Crystal; Space group; System; Method; Remark; Result
CdBr2; -; neutral Cd vacancy in a sheet, 36-atom cell, Br-rich; PBE; -; energy of formation 1.78 eV
matlockite-type SrFI; -; two-dimensional crystal, 2 layers thick; SevenNet-0+D3(BJ) (machine-learned potential); -; cleavage energy E_cl 0.27 J/m^2
Ge2 S3 Sn1; P3m1; (11-20) surface plane, 7.7 Å thick layer; PBE; doubtful: it includes the strain energy of another functional's geometry; surface formation energy 0.06 J/m^2
YHf2B6 (yttrium hafnium boride); R-3m; -; PBEsol; -; bulk modulus B_0 230 GPa
CaPd2As2; I4/mmm; (100) surface, 6.4 Å film; PBEsol; -; "average nearest-neighbor distance 2.571 Å; slab thickness d between the centres of the outermost atoms 4.705 Å; closest atom–atom distance 2.429 Å"
Ag4 Br1 Cl3; P-43m; -; PET-MAD-S 1.6 (machine-learned potential); -; formation energy -0.57 eV/atom
WTe2; Pmn21; -; optB88-vdW; -; density of states N(E) averaged over approximately E_F ± 0.4 eV 0.288 states/eV per atom
FeB-type LaSi; -; In dopant on a Si site (InSi), with 12.5% indium; PBE; -; density of states N(E) averaged over approximately E_F ± 0.4 eV 0.834 states/eV per atom
β-Li2SO4; -; -; r2SCAN; -; average electron effective mass 0.63 m_e
Al4 As1 P3; P-43m; -; PBEsol; doubtful; "one-third of the trace of the high-frequency dielectric tensor 8.610; isotropically averaged refractive index n(λ → ∞) 2.934"
InS; P63/mmc; sheet, 2 layers; PET-MAD-S 1.6+D3(BJ) (machine-learned potential); -; cleavage energy E_cl 0.32 J/m^2
Co1 Ge1 Ni1 Si1; Pmc21; (010) surface plane, 17.2 Å thick layer; LDA; -; workfunction 4.67 eV
Cd1 Hg1 S3 Se1 Zn2; Pm; -; PBEsol; -; "hole effective mass m_h* harmonically averaged over directions 0.184 m_e; Voigt–Reuss–Hill shear modulus 22.03 GPa; E_VRH 59.23 GPa; max. Γ phonon freq. (computed cell) 311.1 cm⁻¹; energy of mixing ΔE_mix (reference states: CdHgZn2S4 and CdHgZn2Se4, both in space group Pm) 17.85 meV atom⁻¹"
TiSi (titanium silicide); Cmmm; (100) surface plane, 10.9 Å thick layer; PBE; -; surface formation energy 1.59 J/m^2
Ge3C; P3m1; -; PET-MAD-S 1.6 (machine-learned potential); -; second-order elastic constant C44 52.24 GPa
zeta′-Ag2Ga; -; (10-10) surface plane, 13.6 Å thick layer; PBE; -; surface formation energy 0.74 J/m^2